Computed values

compound; case; theory; surface energy [J/m²]
cubic strontium chloride; (111) slab, 8.0 Å thick; DFT (PBE); 0.20